[GGA-PBEsol] cubic Hf4BP3 (Pm-3m), 1.5 GPa: density of states within about 0.2 eV of the Fermi level = 0.356 states/eV per atom
[GGA-PBEsol] RuCo (Pmma), on the lattice of RuIr: density of states within about 0.2 eV of the Fermi level = 1.425 states/eV per atom, mean Fermi velocity = 2.628 10⁵ m/s, spin polarisation near the Fermi level = 6.08 %, largest spin moment on one atom = 1.265 μB
[GGA-PBEsol] VZrCN (R3m), +1% uniaxial strain along [0001], other dimensions held: density of states within about 0.2 eV of the Fermi level = 0.435 states/eV per atom, mean Fermi velocity = 4.083 10⁵ m/s, energy relative to the unstrained cell = 1.607 meV/atom, uniaxial stress, positive in tension = 4.904 GPa
[HSE06+D3(BJ)] hexagonal HgF (P63mc): density of states within about 0.2 eV of the Fermi level = 0.202 states/eV per atom, mean Fermi velocity = 9.590 10⁵ m/s
[AM05] rhombohedral La3Au2 (R-3c): density of states within about 0.2 eV of the Fermi level = 1.167 states/eV per atom
[r²SCAN] Ti4CrN5 (R-3m): density of states within about 0.2 eV of the Fermi level = 0.365 states/eV per atom, spin polarisation near the Fermi level = -12.05 %, largest spin moment on one atom = 2.630 μB
[PBEsol+SOC] orthorhombic NaTi2O4 (Imm2): density of states within about 0.2 eV of the Fermi level = 0.178 states/eV per atom
[HSE] tetragonal YAg2In2 (I4/mmm): density of states within about 0.2 eV of the Fermi level = 0.419 states/eV per atom, elastic constant C11 = 63.35 GPa, elastic constant C12 = 87.41 GPa, elastic constant C13 = 61.39 GPa, elastic constant C33 = 102.1 GPa, elastic constant C44 = 23.13 GPa
[r²SCAN] cubic AlTe (Fm-3m): density of states within about 0.2 eV of the Fermi level = 0.426 states/eV per atom, mean Fermi velocity = 10.12 10⁵ m/s
[v2-sregTM] tetragonal Ca3CuN2O (P4/mmm), under uniaxial strain of +1% in the [001] direction: density of states within about 0.2 eV of the Fermi level = 0.549 states/eV per atom
[SCAN] TaNb2P3 (Immm), at 3 GPa: density of states within about 0.2 eV of the Fermi level = 0.606 states/eV per atom
[r²SCAN] trigonal ZrCo2As2 (P-3m1) (remark: doubtful: the average over energy may be far from the value at the Fermi level itself, and can even change the other way): density of states within about 0.2 eV of the Fermi level = 0.831 states/eV per atom
[r²SCAN] Pd2AuAgSn4 (P-3m1), +0.5% uniaxial strain along [0001]: density of states within about 0.2 eV of the Fermi level = 0.351 states/eV per atom, energy relative to the unstrained cell = 0.058 meV/atom, uniaxial stress, positive in tension = 0.411 GPa
[HSE] trigonal ZrV2SiC4 (P3m1), using the ZrMo2SiC4 cell parameters: density of states within about 0.2 eV of the Fermi level = 0.083 states/eV per atom, spin polarisation near the Fermi level = 99.42 %, largest spin moment on one atom = 1.244 μB
[LAK] orthorhombic TaMoB (Cmcm): density of states within about 0.2 eV of the Fermi level = 0.301 states/eV per atom
[HISS] orthorhombic Hf2NbGa (Cmcm): density of states within about 0.2 eV of the Fermi level = 0.595 states/eV per atom
[r²SCAN] hexagonal PdNi3Si2 (P-6m2), using the CoNi3Si2 cell parameters: density of states within about 0.2 eV of the Fermi level = 0.495 states/eV per atom
[LDA] IrAgCu2 (P2/m): density of states within about 0.2 eV of the Fermi level = 0.672 states/eV per atom, mean Fermi velocity = 4.116 10⁵ m/s
[LDA] Heusler MnCo2Ge, (001) in-plane biaxial strain of -1.5%: density of states within about 0.2 eV of the Fermi level = 0.414 states/eV per atom, mean Fermi velocity = 4.093 10⁵ m/s, spin polarisation near the Fermi level = 44.15 %, largest spin moment on one atom = 2.896 μB, magnetocrystalline anisotropy (positive for an easy axis) = 0.029 meV/atom, magnetocrystalline anisotropy per volume (positive for an easy axis) = 0.433 MJ/m³; vs lab value: unstrained MnCo2Ge (Fm-3m): ordered moment 3.61 μB (for Mn, spin moment, neutron scattering)
[LDA] cubic TaCu (Pm-3m): density of states within about 0.2 eV of the Fermi level = 0.499 states/eV per atom
[GFN1-xTB (tight binding)] NbS2, two-dimensional structure, uniaxial strain of +1% in the sheet plane, transverse to the shortest primitive vector: density of states within about 0.2 eV of the Fermi level = 1.189 states/eV per atom, energy relative to the unstrained cell = 0.511 meV/atom, uniaxial stress, positive in tension = 0.395 N/m
[optB88-vdW] tetragonal CrPt6In (P4/mmm): density of states within about 0.2 eV of the Fermi level = 1.096 states/eV per atom, spin polarisation near the Fermi level = 45.69 %, largest spin moment on one atom = 2.506 μB
[GGA-PBEsol] tetragonal Cr4Mg (I4/m): density of states within about 0.2 eV of the Fermi level = 0.852 states/eV per atom, shear modulus (Hill average) = 55.89 GPa, Young's modulus (Hill average) = 152.6 GPa, elastic constant C11 = 246.5 GPa, elastic constant C12 = 171.0 GPa, elastic constant C13 = 126.7 GPa
[PBEsol+SOC] hexagonal Mg3La3Pt2Pd (P-62m): density of states within about 0.2 eV of the Fermi level = 0.748 states/eV per atom
[r²SCAN] rhombohedral Ru5Pt2Ni (R-3m): density of states within about 0.2 eV of the Fermi level = 1.162 states/eV per atom, spin polarisation near the Fermi level = -14.13 %, largest spin moment on one atom = 1.163 μB
[GGA-PBEsol] monoclinic Ir2SnPb7 (Cm), +1.5% biaxial strain parallel to (001), zero out-of-plane strain: density of states within about 0.2 eV of the Fermi level = 0.458 states/eV per atom, energy relative to the unstrained cell = 5.825 meV/atom, mean in-plane stress, positive in tension = 2.355 GPa
[WC] D022 VAl3 (I4/mmm): density of states within about 0.2 eV of the Fermi level = 0.249 states/eV per atom, mean Fermi velocity = 2.001 10⁵ m/s
[mBEEF] cubic TiCu3 (Pm-3m), using the TiPd3 cell parameters: density of states within about 0.2 eV of the Fermi level = 1.100 states/eV per atom, mean Fermi velocity = 2.880 10⁵ m/s, spin polarisation near the Fermi level = 47.87 %, largest spin moment on one atom = 1.269 μB
[r²SCAN] Zr2PdSi2 (Immm), +3% uniaxial strain along [010], other dimensions held: density of states within about 0.2 eV of the Fermi level = 0.584 states/eV per atom, energy relative to the unstrained cell = 12.20 meV/atom, uniaxial stress, positive in tension = 7.407 GPa
[GGA-PBEsol] cubic CaVO3: density of states within about 0.2 eV of the Fermi level = 0.302 states/eV per atom, spin polarisation near the Fermi level = 9.32 %, largest spin moment on one atom = 0.206 μB
[WC] tetragonal FeIr3Ga2 (P4/mmm), (110) in-plane biaxial strain of +2%: density of states within about 0.2 eV of the Fermi level = 0.519 states/eV per atom, spin polarisation near the Fermi level = -48.11 %, largest spin moment on one atom = 3.072 μB
[vdW-DF3-opt2] orthorhombic FeAlSi2 (Cmcm), under uniaxial strain of +1.5% in the [001] direction: density of states within about 0.2 eV of the Fermi level = 0.363 states/eV per atom